Simulation summary

Calculations on V_O with added N near the a-SiO2/a-InGaZnO4 interface (z = 3.3 Å into amorphous InGaZnO4, with z = 0 at interface 1) with TASK (remark: one site in one model; a metastable level in HSE06; includes a wider rearrangement of the stack; an unsure charge correction; its depth differs with its charge; the same calculation in HSE06 missed its lab check) yield a thermodynamic charge-state transition energy (+3/+2) measured from the valence band top of amorphous InGaZnO4 of 1.43 eV.

Calculations on extra H atom at an interstitial site near the amorphous Al2O3/amorphous InGaZnO4 interface (amorphous InGaZnO4 layer, 2.1 Å away from interface 1, bonded to 1 oxygen when the charge is +1 and to 1 zinc when it is -1) with HISS (remark: one site in one model; one charge is only metastable; the same calculation in HSE06 missed its lab check) yield a thermodynamic charge-state transition energy (+1/0) measured from the valence band top of amorphous InGaZnO4 of 6.64 eV and a thermodynamic charge-state transition energy (+1/-1) measured from the valence band top of amorphous InGaZnO4 of 4.46 eV.